Computed values

HZO [P2$_1$/m] | DFT-PBEsol | calculated widest gap near the Fermi level 4.217 eV | calculated gap between filled and empty levels 4.217 eV